First-principles data

compound  space group  case  functional  remark  result
NaInGeS4  P63  at 2 GPa  DFT (PBE)  doubtful  hole effective mass mh* harmonically averaged over directions 1.577 mₑ
Mo3WSe8  Pmm2  +1.5% biaxial strain in the (010) plane  DFT (LDA)  -  hole effective mass mh* harmonically averaged over directions 0.809 mₑ
K2AuCuO4  Amm2  -  PBEsol+U  doubtful  hole effective mass mh* harmonically averaged over directions 2.280 mₑ
GaIn3Se2S2  P3m1, No. 156  -  DFT (LDA)  -  hole effective mass mh* harmonically averaged over directions 0.235 mₑ
ordered Ga0.5Al0.5As  Cm, No. 8  -  PW91  -  hole effective mass mh* harmonically averaged over directions 0.160 mₑ
Sr2TiSnO6  Fm-3m  +2% uniaxial strain along [110]  DFT (PBEsol)  -  hole effective mass mh* harmonically averaged over directions 1.101 mₑ; strain energy per atom 3.606 meV/atom; uniaxial stress σ (positive in tension) 4.782 GPa
ordered Ge0.25Si0.75  Pmn2_1, No. 31  -  GFN1-xTB (tight binding)  -  hole effective mass mh* harmonically averaged over directions 0.258 mₑ
Al2GaAs3  Imm2, No. 44  at 4.5 GPa  DFT (LDA)  -  hole effective mass mh* harmonically averaged over directions 0.211 mₑ
pyrochlore Y2Hf2O7  Fd-3m  +1% uniaxial strain along [110]  DFT (PBE)  doubtful: the differences between the cells may be largely numerical noise or rounding  hole effective mass mh* harmonically averaged over directions 0.775 mₑ
WSe3  Pbca, No. 61  -  r2SCAN+rVV10  doubtful: it relaxed to a cell whose proportions differ from the given one's by over 8%  hole effective mass mh* harmonically averaged over directions 0.581 mₑ
MoW3S8  Imm2  -0.8% biaxial strain in the (001) plane  PBE+D3(BJ)  -  hole effective mass mh* harmonically averaged over directions 0.639 mₑ; strain energy per atom 1.299 meV/atom; half-trace of the in-plane stress tensor (compression negative) -1.355 GPa
ZrTiO4  Cm  -1.6% uniaxial strain along [010]  GLLB-SC  doubtful  hole effective mass mh* harmonically averaged over directions 4.617 mₑ
Zn2MgTe3  Imm2, No. 44  -  mBJ  -  hole effective mass mh* harmonically averaged over directions 0.376 mₑ
ZrGeO4  P-4m2, No. 115  -  DFT (PBE)  doubtful  hole effective mass mh* harmonically averaged over directions 1.560 mₑ
Ti2Sc2O7  C2/m, No. 12  +1.5% biaxial strain in the (010) plane  DFT (PBEsol)  doubtful  hole effective mass mh* harmonically averaged over directions 1.514 mₑ
InBiSnTe4  -  isolated sheet  DFT (PBEsol)  doubtful: the gap is so narrow that the bands may be inverted  hole effective mass mh* harmonically averaged over directions 0.216 mₑ
LiNiGaCl6  P-31c  -  DFT (r2SCAN)  not the ground state  hole effective mass mh* harmonically averaged over directions 2.294 mₑ; maximum local spin moment 1.613 Bohr magnetons
SnZnLi2S4  I-42m, No. 121  -  DFT (PBE)  doubtful  hole effective mass mh* harmonically averaged over directions 0.623 mₑ
Ca2GaTaN4  P4mm  -  DFT (PBEsol)  doubtful  hole effective mass mh* harmonically averaged over directions 0.790 mₑ
CdSn2O3  C2/m  +1.2% uniaxial strain along [010]  DFT (r2SCAN)  -  hole effective mass mh* harmonically averaged over directions 1.429 mₑ; strain energy per atom 1.199 meV/atom; uniaxial stress σ (positive in tension) 1.807 GPa
ordered MoSe1.5Te0.5  -  isolated sheet  DFT (PBEsol)  -  hole effective mass mh* harmonically averaged over directions 0.664 mₑ
ordered Hf0.75Zr0.25O2  P1, No. 1  -  LDA+U  -  hole effective mass mh* harmonically averaged over directions 2.268 mₑ
GeSi2O6  C2, No. 5  -4.5% biaxial strain in the (001) plane  GLLB-SC  -  hole effective mass mh* harmonically averaged over directions 2.431 mₑ
ordered WS1.25Se0.75  Cm, No. 8  +1% uniaxial strain along [001]  GFN1-xTB (tight binding)  doubtful  hole effective mass mh* harmonically averaged over directions 1.261 mₑ
In3GaTe4  P3m1  -3% biaxial strain in the (0001) plane  TASK  -  hole effective mass mh* harmonically averaged over directions 0.320 mₑ
GaB3N3P  Pmm2  at 2 GPa  GFN1-xTB (tight binding)  -  hole effective mass mh* harmonically averaged over directions 0.626 mₑ
W3TeO12  Pmm2, No. 25  -  DFT (PBEsol)  doubtful  hole effective mass mh* harmonically averaged over directions 1.647 mₑ
Sb2STe2  -  isolated sheet, +2.4% biaxial strain in its plane  PW91  doubtful  hole effective mass mh* harmonically averaged over directions 1.346 mₑ
Cd2AgCCl  Imma, No. 74  Ima2 order  r2SCAN+D3(BJ)-ATM  -  hole effective mass mh* harmonically averaged over directions 1.118 mₑ; energy per atom referenced to the P4mm atomic arrangement -11.09 meV/atom
TiSiO4  Cmmm  -  DFT (PBEsol)  -  hole effective mass mh* harmonically averaged over directions 1.837 mₑ
Sn2RbN3O12  R-3, No. 148  -  DFT (r2SCAN)  -  hole effective mass mh* harmonically averaged over directions 2.780 mₑ
MgIr2O4  Fd-3m  +3% biaxial strain in the (001) plane, other dimensions held  DFT (PBEsol)  doubtful  hole effective mass mh* harmonically averaged over directions 4.180 mₑ